DFT results

Crystal; Space group; Functional; Formation energy [eV per atom]
AlB3N3Sb; Cm; PET-OMat-S (machine-learned potential); -0.39